DFT results

* SiCl4 adsorbed on bare bixbyite In2O3(111), coverage 0.56 per nm², intact: ωB97M-V//r2SCAN+rVV10 (remark: not checked against measurements; at best metastable, as a reacted form is lower in r2SCAN+rVV10) ΔE_ads (negative means binding) -0.77 eV
* H/GaN(0001), with the reaction site excluded from the H coverage, reaction Cl* + H* → HCl(g) (recombinative desorption) at two neighbouring top atoms (Ga-Cl and Ga-H), fractional H surface coverage 0.75, slab supercell with 1.05 nm² surface area per side: rev-vdW-DF2//r2SCAN+rVV10 (remark: not checked against measurements) ΔE to the non-interacting products (reaction energy) 3.31 eV
* β-Si3N4, S at the N position (SN), on N bonded to 3 Si at 1.74 Å on average, magnetization 1 μB per cell at charge -2 and 0 μB per cell at charge -3, not the lowest-energy form at charge -3: HSE06 (remark: it has rearranged away from the named sites; one charge is never the lowest (negative U)) ΔQ (-2/-3) 2.60 amu^½ Å, largest atomic displacement between the -2 and -3 charge states 0.26 Å
* paired Y_Hf and V_O at the 180° DW on (010) in o-HfO2 (Pca2_1), with tetragonal displacements inverted across the wall and no slip of the polar layers, giving local Pbca order, defect associate of charge +1 occupying (0, 0, 0) and (0.25, -0.25, 0.25) in reduced coordinates of the nonpolar parent, 3-fold coordinated oxygen site, 53 Å² of wall per associate: r2SCAN on r2SCAN+rVV10 geometries (remark: not checked against measurements; uncorrected for its images' field, which can attract the wall) defect–domain-wall binding energy (positive = attractive) 0.029 eV, absolute value of the defect energy difference between the two domains 0.000 eV
* Al6Re (space group Cmcm), Re randomly substituted for Al, concentration 7% on the aluminum sublattice, 6.1 per 100 sites overall: LDA on PBEsol geometries (remark: the perfect host distorts too; many defects may have changed form on relaxing) N(EF) 0.32 states/(eV atom)
* indium gallium oxide (amorphous, 1 In per 2 Ga), Ga atom (bonded to 5 O at 1.91 to 2.11 Å), undefected host, quenched structure no. 1: r2SCAN (remark: such values missed their lab check; a learned potential made the glass) ⁷¹Ga NMR quadrupolar coupling parameter C_Q 13.4 MHz, EFG asymmetry parameter η 0.57
* W (space group Im-3m), freestanding 0.45 nm (110) film, 2 monolayers: r2SCAN optimized spacing between layers 1 and 2, counted from the top surface 2.065 Å
* amorphous 5:1:3 indium-gallium-zinc oxide, In atom (bonded to 5 O; 3.34 Å from the defect) at an O vacancy (charge +2; the missing O was bonded to 3 In and 1 Zn; nearest metals Zn at 2.1 Å, In at 2.5 Å, In at 2.8 Å, In at 2.9 Å and Zn at 3.2 Å): r2SCAN (remark: not checked against measurements; a learned potential made the glass; includes a lasting rearrangement of the glass; without the cell's charged background, about 0.2 eV higher per unit of positive charge; with the core hole its sign may differ) In 1s binding energy shift without final-state effects, relative to the In average in the defect-free film 0.06 eV, initial-state ΔBE(In 1s) vs. the same atom without the defect -0.13 eV
* interstitial oxygen in the asymmetric (-5 -3 4)/(-3 2 1) boundary with 31° misorientation in θ-phase CuAl2, position 63 in the MLIP stability order of 88 sites (most stable = 1), coverage of 0.91 solute atoms per nm²: r2SCAN + Landauer transport (remark: this method missed its lab check on pure metals' clean boundaries) RA_doped − RA_clean 0.115 fΩ m², RA 1.11 fΩ m², R̄ (incident from (-5 -3 4) grain) 52.1 %, R̄ (incident from (-3 2 1) grain) 50.6 %, Landauer conductance per unit cross-sectional area 0.4608 ×10¹⁵ S/m²
* one Na atom on free-standing monolayer 1H-MoS2 with one S vacancy in the upper face, where it lands from above, in a periodic sheet of 80 atoms: HSE06+rVV10 on r2SCAN+rVV10 geometries E_HOMO vs. vacuum level on the side with the atom -5.30 eV, LUMO energy relative to the vacuum level on the atom's side -4.14 eV
* gas-phase reaction Li(OtBu) → Li(OH) + Me2C=CH2: transition-state theory on ωB97M-V//PBE0-D3(BJ) (remark: not checked against measurements) log10[k∞(200 °C)/s⁻¹] -13.3, log10[k∞(300 °C)/s⁻¹] -8.5, log10[k∞(400 °C)/s⁻¹] -5.1
* gaseous InH(OtBu), name: (tert-butoxo)hydridoindium: ωB97X-D3(BJ) zero-point vibrational energy 3.552 eV